DFT results

Q: What does PBE0-D3(BJ)/SMD//B3LYP-D4 give for the aqueous oxidation of the Ge-H bond of GeH2(GeH3)-H (a cluster model of germanium) by H2O2 with HF (3 further explicit waters, etchant at 1 mol/L, its parts already together, one-step oxidation) (remark: this method missed its lab check; B3LYP-D4 and ωB97M-V disagree, so the saddle may be misplaced; ωB97M-V's barriers for Ge and SiGe are far above those from measured etch rates)?
A: The free energy of activation ΔG_act (25 °C, max. rise from reactants or any prior minimum) is 120.0 kJ mol⁻¹ and the log10 of the Eyring rate constant per bond (s⁻¹) at 25 °C and 1 M preassociated etchant is -8.2.

Q: What does LC-ωPBE-D3(BJ)/SMD//B3LYP-D4 give for aqueous-phase scission of the silicon–oxygen bond in SiF₃-OSi(OH)₃ (a molecular model for SiO₂) by the OH⁻ ion (1 further explicit water, 1 mol/L etchant, associative path other than the lowest one found) (remark: this method missed its lab check; with so few waters the barrier may be far off)?
A: The free energy of activation ΔG_act (25 °C, max. rise from reactants or any prior minimum) is 93.2 kJ mol⁻¹.